When Ta3O (C2/m) is calculated with r2SCAN meta-GGA, the G-modulus is 99 GPa and the elastic modulus (E) is 262 GPa.